Crystal	Theory	Remark	Result
a-Zr-Si-Al-O-N (cation ratio Zr:Si:Al = 55:38:7, N/(N+O) = 0.34)	r2SCAN	a learned potential made the glass	static relative permittivity 16.1
a-Ga–As–Se (12 at.% Ga, 33 at.% As and 55 at.% Se)	r2SCAN+rVV10	a learned potential made the glass	mass density ρm 4.518 g/cm³; Young's modulus 20.1 GPa; mean number of nearest neighbours 2.69; average bond length 2.431 angstrom; formation energy -0.186 eV atom⁻¹
a-Al-Si-O-N (cation ratio Al:Si = 63:37, N/(N+O) = 0.47)	r2SCAN+rVV10	a learned potential made the glass	mass density ρm 3.050 g/cm³; Young's modulus 187 GPa; cation coordination number (mean) 4.19; average bond length 1.799 angstrom; formation energy -2.18 eV atom⁻¹
a-Hf₀.₅₇La₀.₂₃W₀.₂Ox	r2SCAN	a learned potential made the glass	static relative permittivity 18.0
amorphous Al40Hf36Ta24 oxide	r2SCAN+rVV10	a learned potential made the glass	mass density ρm 7.070 g/cm³; Young's modulus 146 GPa; cation coordination number (mean) 5.61; average bond length 1.980 angstrom; formation energy -3.35 eV atom⁻¹
a-Al-Zr-Y-La-O-N (cation ratio Al:Zr:Y:La = 59:26:10:5, N/(N+O) = 0.46)	r2SCAN+rVV10	a learned potential made the glass	mass density ρm 4.271 g/cm³; Young's modulus 143 GPa; cation coordination number (mean) 4.83; average bond length 2.042 angstrom; formation energy -2.48 eV atom⁻¹
a-As–Se–S (33 at.% As, 53 at.% Se and 14 at.% S)	r2SCAN with HSE06's shift	a learned potential made the glass; this method failed a lab check: Tauc gap, between like materials	theoretical Tauc-plot optical bandgap 1.62 eV
a-InAlGeOx (In:Al:Ge = 90:5:5)	r2SCAN+rVV10	a learned potential made the glass	mass density ρm 6.644 g/cm³; Young's modulus 111 GPa; cation coordination number (mean) 5.52; average bond length 2.135 angstrom; formation energy -1.85 eV atom⁻¹
a-In–Ge–Te–Se (12 at.% In, 43 at.% Ge, 22 at.% Te and 23 at.% Se)	r2SCAN with HSE06's shift	a learned potential made the glass	refractive index n at λ = 1550 nm 4.419
a-In₀.₆₂Zn₀.₂₁W₀.₁₇Ox	r2SCAN with HSE06's shift	a learned potential made the glass	theoretical Tauc-plot optical bandgap 3.09 eV; refractive index n at λ = 633 nm 2.101
amorphous aluminum boron oxide (B/(Al+B) = 0.24)	r2SCAN with HSE06's shift	a learned potential made the glass	theoretical Tauc-plot optical bandgap 5.94 eV; refractive index n at λ = 633 nm 1.633
a-Al-Hf-O-N (cation ratio Al:Hf = 55:45, N/(N+O) = 0.42)	r2SCAN+rVV10	a learned potential made the glass	mass density ρm 6.732 g/cm³; Young's modulus 167 GPa; cation coordination number (mean) 5.00; average bond length 2.003 angstrom; formation energy -2.58 eV atom⁻¹
a-Zn₀.₆₉W₀.₁₇Ga₀.₁₄Ox	r2SCAN	a learned potential made the glass	static relative permittivity 12.2
a-In–Ge–Sb–Te (15 at.% In, 23 at.% Ge, 24 at.% Sb and 38 at.% Te)	r2SCAN with HSE06's shift	a learned potential made the glass; this method failed a lab check: Tauc gap, between like materials	theoretical Tauc-plot optical bandgap 0.240 eV
a-As–Te (49 at.% As and 51 at.% Te)	r2SCAN+rVV10	a learned potential made the glass	mass density ρm 5.361 g/cm³; Young's modulus 19.7 GPa; mean number of nearest neighbours 2.57; average bond length 2.638 angstrom; formation energy 0.122 eV atom⁻¹
a-Al₀.₄₄Hf₀.₂₄La₀.₂₁Y₀.₁₁Ox	r2SCAN+rVV10	a learned potential made the glass	mass density ρm 5.834 g/cm³; Young's modulus 119 GPa; cation coordination number (mean) 5.69; average bond length 2.131 angstrom; formation energy -3.55 eV atom⁻¹
amorphous Si53H35N7C5 at 2.178 g/cm³	r2SCAN+rVV10	a learned potential made the glass	Young's modulus 90.5 GPa; mean number of nearest neighbours 3.90; average bond length 2.210 angstrom; formation energy 0.0110 eV atom⁻¹; hydrostatic stress (compression positive) 4.1 GPa
a-Ta₀.₄₂La₀.₃₉Ti₀.₁₉Ox	r2SCAN	a learned potential made the glass	static relative permittivity 23.0
a-Ge–As–Te–Se (18 at.% Ge, 27 at.% As, 28.6 at.% Te and 26.4 at.% Se)	a learned potential	-	ρ_mass 4.720 g/cm³; atomic number density 31.36 atoms/nm³; mean number of nearest neighbours per atom 2.67
amorphous B70Si30 oxide	r2SCAN+rVV10	a learned potential made the glass	mass density ρm 1.956 g/cm³; Young's modulus 32.4 GPa; cation coordination number (mean) 3.30; average bond length 1.458 angstrom; formation energy -2.66 eV atom⁻¹
a-Hf₀.₅₅Nb₀.₄₅Ox	r2SCAN	a learned potential made the glass	static relative permittivity 22.1
amorphous Sn57In20Si14Zn9 oxide	r2SCAN with HSE06's shift	a learned potential made the glass	theoretical Tauc-plot optical bandgap 2.67 eV; refractive index n at λ = 633 nm 1.977
amorphous Hf36Zr28Y20Sc16 oxide	r2SCAN	a learned potential made the glass	static relative permittivity 20.1
a-Hf₀.₄₂Si₀.₂₄Zr₀.₂₃Al₀.₁₁Ox	r2SCAN+rVV10	a learned potential made the glass	mass density ρm 6.134 g/cm³; Young's modulus 123 GPa; cation coordination number (mean) 5.56; average bond length 1.999 angstrom; formation energy -3.45 eV atom⁻¹
a-Si₀.₄₉Ge₀.₃₁Al₀.₁₄La₀.₀₆Ox	r2SCAN	a learned potential made the glass	static relative permittivity 6.23
a-Hf₀.₆₇Nb₀.₃₃Ox	r2SCAN	a learned potential made the glass	static relative permittivity 18.8
a-HfSrOx (Hf:Sr = 82:18)	r2SCAN with HSE06's shift	a learned potential made the glass	theoretical Tauc-plot optical bandgap 5.37 eV; refractive index n at λ = 633 nm 2.025
a-Hf-Al-O-N (cation ratio Hf:Al = 80:20, N/(N+O) = 0.48)	r2SCAN+rVV10	a learned potential made the glass	mass density ρm 9.010 g/cm³; Young's modulus 160 GPa; cation coordination number (mean) 5.58; average bond length 2.096 angstrom; formation energy -2.63 eV atom⁻¹
a-Si₀.₅Ti₀.₂₅Zn₀.₂₅Ox	r2SCAN with HSE06's shift	a learned potential made the glass	theoretical Tauc-plot optical bandgap 4.56 eV; refractive index n at λ = 633 nm 1.743
a-Zr-Hf-O-N (cation ratio Zr:Hf = 88:12, N/(N+O) = 0.16)	r2SCAN+rVV10	a learned potential made the glass	mass density ρm 6.051 g/cm³; Young's modulus 144 GPa; cation coordination number (mean) 6.37; average bond length 2.140 angstrom; formation energy -3.31 eV atom⁻¹
a-Si₀.₅La₀.₃₇Al₀.₁₃Ox	HSE06	a learned potential made the glass	theoretical electronic band gap taking tail states into account 5.76 eV
amorphous zinc indium tin oxide (Zn₀.₅₁In₀.₃₆Sn₀.₁₃O₁.₃₁)	r2SCAN	a learned potential made the glass	static relative permittivity 15.0